Compound, Space group, System, Theory, Remark, Result, observed
Sn3Si7, I-4m2, "-1.5% biaxial strain in the (001) plane, other dimensions held", r2SCAN, -, lowest ω_opt(Γ) (< 0 if imaginary) 33.10 cm⁻¹, -
Mg3Zn2S2SeTe2, #8, -, HSE06, doubtful: it includes the strain energy of another functional's geometry, "energy of mixing ΔE_mix (reference states: Zn5S2SeTe2 and Mg5S2SeTe2, both in space group Cm) 36.72 meV/atom", -
Mg3HgSSe3, Amm2, -, PBEsol, doubtful, direction-averaged optical dielectric constant 5.897; isotropically averaged refractive index n(λ → ∞) 2.429, -
ScKTe2, #113, -, rSCAN, -, computed band-gap energy 0.98 eV, -
In5NP2As2, #160, -, MACE-MPA-0 (machine-learned potential), -, V/N 25.5 Å³ per atom, -
BaYNO, P4/mmm, -, TPSS, -, V/N 18.1 Å³ per atom, -
MgSc2B6, P6/mmm, -, HSE06, -, compression modulus 186 GPa, -
SnTe, #194, -, r2SCAN, -, lattice parameter a 4.403 angstrom; unit cell dimension c 7.854 angstrom; mass per unit volume 6.205 g/cm³; mean distance to the closest neighbouring atom 3.212 angstrom; average nearest-neighbor distance around Sn (CN = 6) 3.212 angstrom, SnTe (Fm-3m): density = 6.15 g/cm³ (solid at the melting point)
Li2YO6I, R-3, at 8 GPa, PET-OMat-S (machine-learned potential), -, V/N 11.1 Å³ per atom, -
Hf3S4Te2, #12, -2% biaxial strain in the (100) plane, rVV10, -, density of states within about 0.2 eV of the Fermi energy 0.150 states/eV per atom; strain energy per atom 3.737 meV/atom; average in-plane stress (tensile positive) -1.143 GPa, -
WAgGa2, #123, -, vdW-DF3-opt1, -, V/N 15.5 Å³ per atom, -
K2AlH5, P4/mmm, -, LDA, -, formation energy -0.33 eV per atom, -